Simulation summary

(100) silicon with a 2×1 dimer reconstruction and every dimer atom singly H-terminated, etch step (*Si)2(*SiH)SiH + HCl(g) → (*Si)2SiHCl + *SiH2 (HCl breaking the Si-Si dimer bond; biaxially strained by +2%), 1.23 nm² cell | transition-state theory on rev-vdW-DF2//r2SCAN+rVV10 (remark: r2SCAN+rVV10 missed its lab check on barriers) | log10(r/s⁻¹) for barrier crossing per vacant site from the gas at 1 Torr and 25 °C -14.4 | log10(r/s⁻¹) for barrier crossing per vacant site from the gas at 1 Torr and 250 °C -6.8 | log10(r/s⁻¹) for barrier crossing per vacant site from the gas at 1 Torr and 600 °C -2.7 | log₁₀[k(25 °C)/s⁻¹] for reaction from the adsorbed complex -8.2
InP, B_P | r2SCAN+rVV10 with HSE06 band edges (remark: a further charge may be stable) | highest stable charge state 0.00 e | lower limit of the stable charge states -2 e
a-SiO2 after densification, one CO2 molecule, at one cell's lowest site, centred 2.53 Å from the nearest atom of the undisturbed glass, closest contact C to O 2.66 Å | rev-vdW-DF2 on r2SCAN+rVV10 geometries (remark: not checked against measurements; the glass is a bond-switching model) | ΔE_sol (free gas → dissolved state, negative if exothermic) -0.04 eV
wurtzite AlN with Mn replacing Al at the 180° domain wall on (10-10), the zigzag inversion boundary IDB*, charge -1, one defect per 93 Å² of wall, wall moving held flat | PBEsol on r2SCAN+rVV10 geometries (remark: not checked against measurements; uncorrected for its images' field, which can attract the wall) | energy barrier for the domain wall to step through the defect in the easier direction 2.778 eV | barrier to the wall stepping through the defect in the less favourable direction 2.997 eV | overall energy barrier for the domain wall to pass the defect, easier direction 3.010 eV | overall migration barrier of the domain wall past the defect in the harder direction 3.019 eV
oxygen at the coincidence interface of rhodium (111) with silicon-terminated 3C-SiC(111), one solute atom per 0.75 nm², matched at 4:3 surface cells, rotated by 30°, SiC strained by 0.7% and 0.7% | RPBE (remark: the same calculation in r2SCAN missed its lab check; an idealized interface, with no sites tried inside the SiC; the conductor would break within itself first; includes a transfer of charge that parted faces wouldn't have) | change in ideal work of separation per segregant atom, Rice-Wang thermodynamic model, segregant on the SiC fracture surface (negative if embrittling) -3.05 eV
3C-SiC (space group F-43m), Au_C, charge +3, no free-carrier scattering, 1e20 defects/cm³ | PBEsol (partly with r2SCAN force constants) + T-matrix and Boltzmann transport (remark: the same calculation in r2SCAN missed its lab check on dopants that give free carriers; the defect's scattering is probably a little low; from a small supercell, whose images affect the defect strongly) | relative reduction in κ_ph (300 K) 69 % | increase in thermal resistivity at 300 K 4.6 m K/kW
SiI* + H* → HI* + Si* on an Si-terminated NiSi2(111) slab | rev-vdW-DF2 (remark: this method missed its lab check) | activation energy relative to the separately adsorbed reactants 0.98 eV
gas-phase ion-pair formation e⁻ + IrCp(CO)(PMe3) → Ir(CO)(PMe3)⁺ + Cp⁻ + e⁻ | PBE0-D3(BJ)//ωB97X-D3(BJ) (remark: not checked against measurements) | E_th (thermochemical, 0 K) 8.89 eV